formula, symmetry, method, remark, Cu₃PAs–Pd₃PAs mixing energy (Pmm2 endmembers as reference) [meV per atom]
Pd₅CuP₂As₂, Fmm2, DFT (LDA), doubtful: it includes the strain energy of another functional's geometry, 13.77
Cu5PdP2As2, Fmm2, r2SCAN+rVV10, doubtful: it includes the strain energy of another functional's geometry, 25.48